First-principles data

We ran SevenNet-l3i5 (machine-learned potential) on Na2SrMnP2O8 in #164 and found that its elastic modulus C44 is 21.37 GPa, its Voigt-Reuss-Hill Poisson ratio ν_VRH is 0.367, its isotropic aggregate VP is 5.469 km/s, its S-wave velocity of the polycrystalline material is 2.507 km/s and its Debye characteristic temperature from elastic data is 361.0 K.
We ran EAM (force field) on Ti2FeCu9 in P4/mmm (on the lattice of Ti2FeNi9) and found that its elastic modulus C44 is 98.00 GPa, its Voigt-Reuss-Hill Poisson ratio ν_VRH is 0.330, its isotropic aggregate VP is 5.138 km/s, its S-wave velocity of the polycrystalline material is 2.588 km/s and its Debye characteristic temperature from elastic data is 379.4 K.
When Mg2Ga2O2Se3 in P-3m1 is calculated with rev-vdW-DF2, the elastic modulus C44 is 13.11 GPa and the Voigt-Reuss-Hill Poisson ratio ν_VRH is 0.301.
When CaY3Zn8 in R3m is calculated with PET-OMAD-S (machine-learned potential), the elastic modulus C44 is 33.59 GPa, the Voigt-Reuss-Hill Poisson ratio ν_VRH is 0.272, the isotropic aggregate VP is 4.250 km/s, the S-wave velocity of the polycrystalline material is 2.380 km/s and the Debye characteristic temperature from elastic data is 298.7 K.
When Cd2AlBiO6 in #146 is calculated with SevenNet-0 (machine-learned potential), the elastic modulus C44 is 55.18 GPa, the Voigt-Reuss-Hill Poisson ratio ν_VRH is 0.305, the isotropic aggregate VP is 5.147 km/s, the S-wave velocity of the polycrystalline material is 2.724 km/s and the Debye characteristic temperature from elastic data is 393.0 K.
When Co4NiCu in #174 is calculated with DFT (PBEsol), the elastic modulus C44 is 84.98 GPa, the Voigt-Reuss-Hill Poisson ratio ν_VRH is 0.310, the isotropic aggregate VP is 6.166 km/s, the S-wave velocity of the polycrystalline material is 3.236 km/s and the Debye characteristic temperature from elastic data is 491.3 K.
When Co4Pd5In in #123 is calculated with MACE-MPA-0 (machine-learned potential), the elastic modulus C44 is 88.81 GPa, the Voigt-Reuss-Hill Poisson ratio ν_VRH is 0.315, the isotropic aggregate VP is 5.020 km/s, the S-wave velocity of the polycrystalline material is 2.608 km/s and the Debye characteristic temperature from elastic data is 357.2 K.
When CuInGa4Se8 in #111 is calculated with PET-OMAD-S (machine-learned potential), the elastic modulus C44 is 28.11 GPa, the Voigt-Reuss-Hill Poisson ratio ν_VRH is 0.262, the isotropic aggregate VP is 3.609 km/s, the S-wave velocity of the polycrystalline material is 2.048 km/s and the Debye characteristic temperature from elastic data is 235.3 K.
We ran MACE-MPA-0 (machine-learned potential) on ZnAl2SnO6 in #146 and found that its elastic modulus C44 is 70.73 GPa, its Voigt-Reuss-Hill Poisson ratio ν_VRH is 0.299, its isotropic aggregate VP is 7.363 km/s, its S-wave velocity of the polycrystalline material is 3.942 km/s and its Debye characteristic temperature from elastic data is 605.9 K.
When CaCd2AsSb in #156 is calculated with optPBE-vdW, the elastic modulus C44 is 19.45 GPa, the Voigt-Reuss-Hill Poisson ratio ν_VRH is 0.283, the isotropic aggregate VP is 3.611 km/s, the S-wave velocity of the polycrystalline material is 1.987 km/s and the Debye characteristic temperature from elastic data is 218.7 K.
When RbTlZn2As2 in P-3m1 (on the lattice of RbTlZn2Sb2) is calculated with DFT (PBEsol), the elastic modulus C44 is 11.30 GPa, the Voigt-Reuss-Hill Poisson ratio ν_VRH is 0.161, the isotropic aggregate VP is 2.586 km/s, the S-wave velocity of the polycrystalline material is 1.643 km/s and the Debye characteristic temperature from elastic data is 172.7 K.
We ran MACE-MPA-0 (machine-learned potential) on Y4SeS2 in #166 and found that its elastic modulus C44 is 41.59 GPa, its Voigt-Reuss-Hill Poisson ratio ν_VRH is 0.267, its isotropic aggregate VP is 4.950 km/s, its S-wave velocity of the polycrystalline material is 2.791 km/s and its Debye characteristic temperature from elastic data is 319.1 K.
When BaSb4O6 in #123 (lattice fixed to that of BaV4O6) is calculated with MACE-MPA-0 (machine-learned potential), the elastic modulus C44 is 27.94 GPa, the Voigt-Reuss-Hill Poisson ratio ν_VRH is 0.400, the isotropic aggregate VP is 6.393 km/s, the S-wave velocity of the polycrystalline material is 2.612 km/s and the Debye characteristic temperature from elastic data is 376.9 K.
We ran SevenNet-l3i5 (machine-learned potential) on In4MnPd5 in P4/mmm (on the lattice of Mg4MnPd5) and found that its elastic modulus C44 is 53.80 GPa and its Voigt-Reuss-Hill Poisson ratio ν_VRH is 0.430.
When Mg4MnSe4Te in #82 is calculated with hybrid DFT (HSE06), the elastic modulus C44 is 23.11 GPa, the maximum atom-resolved spin moment is 4.573 Bohr magnetons, the Voigt-Reuss-Hill Poisson ratio ν_VRH is 0.345, the isotropic aggregate VP is 4.362 km/s, the S-wave velocity of the polycrystalline material is 2.120 km/s and the Debye characteristic temperature from elastic data is 234.6 K.
We ran Stillinger-Weber (force field) on CdHg2Zn2S5 in #160 and found that its elastic modulus C44 is 26.41 GPa, its Voigt-Reuss-Hill Poisson ratio ν_VRH is 0.329, its isotropic aggregate VP is 4.582 km/s, its S-wave velocity of the polycrystalline material is 2.314 km/s and its Debye characteristic temperature from elastic data is 272.4 K.